Calculated properties

ordered In0.5Ga0.5Te (P3m1), freestanding sheet, 2 layers | HSE06+D3 | mean distance to the closest neighbouring atom: 2.688 angstrom | vertical height h between the lowest and highest atoms: 14.15 angstrom | mean interlayer spacing ⟨d⟩: 8.885 angstrom
CaBiS2Br (C2/m), (010) surface, 4.0 Å film | hybrid DFT (HSE06) | mean distance to the closest neighbouring atom: 2.624 angstrom | slab thickness between the outermost nuclei: 3.113 angstrom | minimum distance between any two atoms: 2.510 angstrom
Au2In2Bi (Cmc21), (100) surface, 6.4 Å film | DFT (r2SCAN) | mean distance to the closest neighbouring atom: 2.805 angstrom | slab thickness between the outermost nuclei: 5.327 angstrom | minimum distance between any two atoms: 2.705 angstrom
VNi2Al3 (P4/mmm), (110)-oriented surface, 7.8 Å film | DFT (r2SCAN) | mean distance to the closest neighbouring atom: 2.443 angstrom | slab thickness between the outermost nuclei: 6.184 angstrom | minimum distance between any two atoms: 2.371 angstrom
La2Sb (I4/mmm), (100)-oriented surface, 9.1 Å film | DFT (r2SCAN) | mean distance to the closest neighbouring atom: 3.258 angstrom | slab thickness between the outermost nuclei: 7.483 angstrom | minimum distance between any two atoms: 3.165 angstrom
TiTaIn2 (P4/mmm), (110)-oriented surface, 8.3 Å film | DFT (r2SCAN) | mean distance to the closest neighbouring atom: 2.907 angstrom | slab thickness between the outermost nuclei: 6.660 angstrom | minimum distance between any two atoms: 2.790 angstrom
calcium zirconate, (010)-oriented slab, about 10 Å thick (on the ordered crystal's own axes), with Mg for the outermost Ca | DFT-PBEsol | mean distance to the closest neighbouring atom: 2.048 angstrom | vertical height h between the lowest and highest atoms: 8.349 angstrom | nearest-neighbor distance between a substituted site and the rest of the film: 1.890 angstrom
Ca2MgPt2 (Immm), (100)-oriented surface, 4.3 Å film | DFT (r2SCAN) | mean distance to the closest neighbouring atom: 2.669 angstrom | slab thickness between the outermost nuclei: 3.413 angstrom | minimum distance between any two atoms: 2.529 angstrom
Nb4InC2Bi (P-6m2), (11-20)-oriented surface, 8.1 Å film | DFT (r2SCAN) | mean distance to the closest neighbouring atom: 2.346 angstrom | slab thickness between the outermost nuclei: 7.790 angstrom | minimum distance between any two atoms: 2.072 angstrom
zinc titanium nitride (Pna21), (010)-oriented surface, 9.7 Å film | hybrid DFT (HSE06) | mean distance to the closest neighbouring atom: 1.902 angstrom | slab thickness between the outermost nuclei: 8.187 angstrom | minimum distance between any two atoms: 1.763 angstrom
Ag4CuS2 (R-3m), (0001)-oriented surface, 14.2 Å film | DFT (r2SCAN) | mean distance to the closest neighbouring atom: 2.487 angstrom | slab thickness between the outermost nuclei: 11.74 angstrom | minimum distance between any two atoms: 2.243 angstrom
LaN2 (C2/c), (010) surface, 6.1 Å film | DFT (r2SCAN) | mean distance to the closest neighbouring atom: 1.670 angstrom | slab thickness between the outermost nuclei: 4.941 angstrom | minimum distance between any two atoms: 1.252 angstrom
Ti4InGeN2 (P-6m2), (11-20)-oriented surface, 6.0 Å film | DFT (r2SCAN) | mean distance to the closest neighbouring atom: 2.185 angstrom | slab thickness between the outermost nuclei: 4.987 angstrom | minimum distance between any two atoms: 1.918 angstrom
PbAl2ZrO6 (P-3m1), (11-20)-oriented surface, 5.2 Å film | hybrid DFT (HSE06) | mean distance to the closest neighbouring atom: 1.886 angstrom | slab thickness between the outermost nuclei: 3.781 angstrom | minimum distance between any two atoms: 1.696 angstrom
SnGe4S2Te3 (R3m), (11-20)-oriented surface, 4.1 Å film | DFT (r2SCAN) | mean distance to the closest neighbouring atom: 2.576 angstrom | slab thickness between the outermost nuclei: 2.066 angstrom | minimum distance between any two atoms: 2.388 angstrom
Hf2InB2 (Cmmm), (110)-oriented surface, 6.1 Å film | DFT (r2SCAN) | mean distance to the closest neighbouring atom: 2.220 angstrom | slab thickness between the outermost nuclei: 5.116 angstrom | minimum distance between any two atoms: 1.712 angstrom
Y4Ag2ZnAl (R-3m), (10-10)-oriented surface, 4.4 Å film | DFT (r2SCAN) | mean distance to the closest neighbouring atom: 2.922 angstrom | slab thickness between the outermost nuclei: 3.091 angstrom | minimum distance between any two atoms: 2.860 angstrom
Hf4IrAs (P4/mcc), (101)-oriented surface, 8.4 Å film | DFT (r2SCAN) | mean distance to the closest neighbouring atom: 2.670 angstrom | slab thickness between the outermost nuclei: 6.941 angstrom | minimum distance between any two atoms: 2.566 angstrom
Ti5IrGa2 (I4/mmm), (100)-oriented surface, 6.8 Å film | DFT (r2SCAN) | mean distance to the closest neighbouring atom: 2.658 angstrom | slab thickness between the outermost nuclei: 5.154 angstrom | minimum distance between any two atoms: 2.541 angstrom
trizinc diantimonide (P-1), (100)-oriented surface, 16.9 Å film | DFT-PBEsol | mean distance to the closest neighbouring atom: 2.580 angstrom | slab thickness between the outermost nuclei: 15.68 angstrom | minimum distance between any two atoms: 2.488 angstrom
B2NP (Pmn21), (100)-oriented surface, 10.0 Å film | hybrid DFT (HSE06) | mean distance to the closest neighbouring atom: 1.624 angstrom | slab thickness between the outermost nuclei: 9.308 angstrom | minimum distance between any two atoms: 1.433 angstrom
Hf2Ni2Au (P4/mbm), (100)-oriented surface, 10.4 Å film | DFT (r2SCAN) | mean distance to the closest neighbouring atom: 2.550 angstrom | slab thickness between the outermost nuclei: 8.892 angstrom | minimum distance between any two atoms: 2.454 angstrom
Y2Cr2CSi2 (C2/m), (100)-oriented surface, 4.3 Å film | DFT (r2SCAN) | mean distance to the closest neighbouring atom: 2.229 angstrom | slab thickness between the outermost nuclei: 3.437 angstrom | minimum distance between any two atoms: 1.894 angstrom
Y3RuAu2 (P4/mmm), (101)-oriented surface, 9.9 Å film | DFT (r2SCAN) | mean distance to the closest neighbouring atom: 2.890 angstrom | slab thickness between the outermost nuclei: 8.661 angstrom | minimum distance between any two atoms: 2.669 angstrom
MnPt6Zn5 (Cmmm), (010)-oriented surface, 6.0 Å film | DFT-PBEsol (remark: not the ground state) | mean distance to the closest neighbouring atom: 2.613 angstrom | slab thickness between the outermost nuclei: 4.202 angstrom | minimum distance between any two atoms: 2.562 angstrom
CrB-type YGe (Cmcm), (100)-oriented surface, 6.4 Å film | DFT (r2SCAN) | mean distance to the closest neighbouring atom: 2.771 angstrom | slab thickness between the outermost nuclei: 4.361 angstrom | minimum distance between any two atoms: 2.536 angstrom
Ca5Zn4Ge, (110)-oriented slab, about 10 Å thick (on the ordered crystal's own axes), with Li for the outermost Ca | DFT-PBEsol | mean distance to the closest neighbouring atom: 2.777 angstrom | vertical height h between the lowest and highest atoms: 7.342 angstrom | nearest-neighbor distance between a substituted site and the rest of the film: 2.647 angstrom
NiAs-type titanium monoselenide (P63/mmc), (11-20)-oriented surface, 10.1 Å film | DFT (r2SCAN) | mean distance to the closest neighbouring atom: 2.518 angstrom | slab thickness between the outermost nuclei: 9.009 angstrom | minimum distance between any two atoms: 2.415 angstrom
Ag2Au2AsF (Fdd2), (010)-oriented surface, 10.7 Å film | DFT-PBEsol | mean distance to the closest neighbouring atom: 2.392 angstrom | slab thickness between the outermost nuclei: 9.225 angstrom | minimum distance between any two atoms: 2.263 angstrom
Co3Ni2Ag (P-6m2), (11-20)-oriented surface, 7.6 Å film | DFT-PBEsol | mean distance to the closest neighbouring atom: 2.392 angstrom | slab thickness between the outermost nuclei: 7.296 angstrom | minimum distance between any two atoms: 2.329 angstrom
TiNbSb (P4/nmm), (100) surface, 8.8 Å film | DFT (r2SCAN) | mean distance to the closest neighbouring atom: 2.791 angstrom | slab thickness between the outermost nuclei: 7.261 angstrom | minimum distance between any two atoms: 2.706 angstrom
indium tantalate (C2/m), (001)-oriented surface, 6.6 Å film | hybrid DFT (HSE06) | mean distance to the closest neighbouring atom: 1.906 angstrom | slab thickness between the outermost nuclei: 6.579 angstrom | minimum distance between any two atoms: 1.711 angstrom